DFT results

Interstitial chlorine diffusion in Ta [#229] (under 1 bar of Cl2, as if the solution stayed dilute and no compound formed) was studied in RPBE + harmonic transition-state theory on rescaled r²SCAN geometries and vibrations (remark: not checked against measurements), where its log10 of the permeability in atoms/(m s) (100 °C) equals -24.7, its log10 of the permeability in atoms/(m s) (400 °C) equals -5.9 and its log10 of the permeability in atoms/(m s) (800 °C) equals 2.8. Within r²SCAN + harmonic transition-state theory, interstitial phosphorus diffusion in Ru [#194] (in the fastest direction, along [001], under 1 bar each of PH3 and H2, as if the solution stayed dilute and no compound formed) (remark: not checked against measurements; the small cell strains the interstitial, raising its energy; the small cell strains the saddle, raising its energy) is found to have a log10 of the permeability in atoms/(m s) (100 °C) of -34.6, a log10 of the permeability in atoms/(m s) (400 °C) of -9.1 and a log10 of the permeability in atoms/(m s) (800 °C) of 2.9. Within PBEsol + harmonic transition-state theory on rescaled r²SCAN geometries and vibrations, O migration by the interstitial mechanism in Pt [Fm-3m] (under 1 bar each of H2O and H2, as if the solution stayed dilute and no compound formed) (remark: the same calculation in r2SCAN missed its lab check on diffusivities; run without spin, though r2SCAN would give the crystal moments) is found to have a log10 of the permeability in atoms/(m s) (100 °C) of -56.0, a log10 of the permeability in atoms/(m s) (400 °C) of -21.7 and a log10 of the permeability in atoms/(m s) (800 °C) of -5.7. Within PBEsol + harmonic transition-state theory on rescaled r²SCAN geometries and vibrations, O migration by the interstitial mechanism in WC [P-6m2] (in the fastest direction, along [001], under 1 bar of O2, as if the solution stayed dilute and no compound formed) (remark: not checked against measurements; a lower path may have been missed) is found to have a log10 of the permeability in atoms/(m s) (100 °C) of -48.3, a log10 of the permeability in atoms/(m s) (400 °C) of -18.7 and a log10 of the permeability in atoms/(m s) (800 °C) of -4.9. Within r²SCAN + harmonic transition-state theory, C migration by the interstitial mechanism in CuAl2 [I4/mcm] (in the fastest direction, along [001], under 1 bar each of CH4 and H2, as if the solution stayed dilute and no compound formed) (remark: not checked against measurements) is found to have a log10 of the permeability in atoms/(m s) (100 °C) of -11.4, a log10 of the permeability in atoms/(m s) (400 °C) of 6.2 and a log10 of the permeability in atoms/(m s) (800 °C) of 14.6. Cl migration by the interstitial mechanism in AuAl2 [Fm-3m] (under 1 bar of Cl2, as if the solution stayed dilute and no compound formed) was studied in r²SCAN+rVV10 + harmonic transition-state theory on rescaled r²SCAN geometries and vibrations (remark: not checked against measurements; the barrier differs much at the rougher settings that chose the path; reaching this path from the most stable site may cost more), where its log10 of the permeability in atoms/(m s) (100 °C) equals -15.3, its log10 of the permeability in atoms/(m s) (400 °C) equals -0.5 and its log10 of the permeability in atoms/(m s) (800 °C) equals 6.5. Within r²SCAN + harmonic transition-state theory, interstitial boron diffusion in TiAl3 [#139] (in the fastest direction, within the (001) plane, under 1 bar each of B2H6 and H2, as if the solution stayed dilute and no compound formed) (remark: not checked against measurements; beyond the dilute limit, so only a formal value) is found to have a log10 of the permeability in atoms/(m s) (400 °C) of 10.5 and a log10 of the permeability in atoms/(m s) (800 °C) of 17.0. Interstitial phosphorus diffusion in IrAl [#221] (under 1 bar of P2, as if the solution stayed dilute and no compound formed) was studied in r²SCAN+rVV10 + harmonic transition-state theory on rescaled r²SCAN geometries and vibrations (remark: not checked against measurements; the real crystal is probably full of vacancies, unlike this ideal one; the small cell strains the interstitial, raising its energy; the small cell strains the saddle, raising its energy), where its log10 of the permeability in atoms/(m s) (100 °C) equals -71.2, its log10 of the permeability in atoms/(m s) (400 °C) equals -31.6 and its log10 of the permeability in atoms/(m s) (800 °C) equals -13.2. Within RPBE + harmonic transition-state theory on rescaled r²SCAN geometries and vibrations, interstitial fluorine diffusion in Ti [#194] (in the fastest direction, nearly isotropic, under 1 bar each of HF and H2, as if the solution stayed dilute and no compound formed) (remark: not checked against measurements) is found to have a log10 of the permeability in atoms/(m s) (800 °C) of 14.4. Cl migration by the interstitial mechanism in Pd [Fm-3m] (under 1 bar each of HCl and H2, as if the solution stayed dilute and no compound formed) was studied in r²SCAN + harmonic transition-state theory (remark: not checked against measurements; run without spin, though r2SCAN would give the crystal moments), where its log10 of the permeability in atoms/(m s) (100 °C) equals -42.9, its log10 of the permeability in atoms/(m s) (400 °C) equals -16.1 and its log10 of the permeability in atoms/(m s) (800 °C) equals -3.6. Interstitial hydrogen diffusion in Ni [#225] (ferromagnetic, no tunneling, under 1 bar of H2, as if the solution stayed dilute and no compound formed) was studied in r²SCAN + harmonic transition-state theory on rescaled RPBE geometries and vibrations (remark: the same calculation in RPBE missed its lab check on activation energies; this functional tends to overestimate metals' moments), where its log10 of the permeability in atoms/(m s) (100 °C) equals 10.6, its log10 of the permeability in atoms/(m s) (400 °C) equals 14.6 and its log10 of the permeability in atoms/(m s) (800 °C) equals 16.4. Within r²SCAN+rVV10 + harmonic transition-state theory on rescaled r²SCAN geometries and vibrations, interstitial fluorine diffusion in IrO2 [#136] (in the fastest direction, along [001], under 1 bar of F2, as if the solution stayed dilute and no compound formed) (remark: not checked against measurements) is found to have a log10 of the permeability in atoms/(m s) (100 °C) of -9.7, a log10 of the permeability in atoms/(m s) (400 °C) of 2.8 and a log10 of the permeability in atoms/(m s) (800 °C) of 8.7. O migration by the interstitial mechanism in Zr [P63/mmc] (in the fastest direction, nearly isotropic, under 1 bar of O2, as if the solution stayed dilute and no compound formed) was studied in RPBE + harmonic transition-state theory on rescaled r²SCAN geometries and vibrations (remark: the same calculation in r2SCAN missed its lab check on diffusivities; beyond the dilute limit, so only a formal value), where its log10 of the permeability in atoms/(m s) (100 °C) equals 62.8, its log10 of the permeability in atoms/(m s) (400 °C) equals 42.8 and its log10 of the permeability in atoms/(m s) (800 °C) equals 33.6. Interstitial fluorine diffusion in TaC [#225] (at rest F takes a site of C and pushes that atom out, under 1 bar of F2, as if the solution stayed dilute and no compound formed) was studied in r²SCAN+rVV10 + harmonic transition-state theory on rescaled r²SCAN geometries and vibrations (remark: not checked against measurements; one saddle of the network is mostly a move of host atoms, with an assumed prefactor), where its log10 of the permeability in atoms/(m s) (100 °C) equals -33.3, its log10 of the permeability in atoms/(m s) (400 °C) equals -10.5 and its log10 of the permeability in atoms/(m s) (800 °C) equals 0.1. Interstitial boron diffusion in TiSi2 [#70] (with a the shortest axis and c the longest, in the fastest direction, along [010], under 1 bar each of B2H6 and H2, as if the solution stayed dilute and no compound formed) was studied in r²SCAN+rVV10 + harmonic transition-state theory on rescaled r²SCAN geometries and vibrations (remark: not checked against measurements; beyond the dilute limit, so only a formal value), where its log10 of the permeability in atoms/(m s) (100 °C) equals -1.3, its log10 of the permeability in atoms/(m s) (400 °C) equals 11.8 and its log10 of the permeability in atoms/(m s) (800 °C) equals 18.0. Within RPBE + harmonic transition-state theory, interstitial nitrogen diffusion in Fe [#229] (ferromagnetic, under 1 bar of N2, as if the solution stayed dilute and no compound formed) (remark: this method missed its lab check on diffusivities) is found to have a log10 of the permeability in atoms/(m s) (100 °C) of 3.2, a log10 of the permeability in atoms/(m s) (400 °C) of 9.8 and a log10 of the permeability in atoms/(m s) (800 °C) of 13.0.